DFT results

1. orthorhombic Ta3O7F (space group Cmm2, orthorhombic): r²SCAN, of the electrons alone, at long wavelengths birefringence 0.378, refractive index 2.238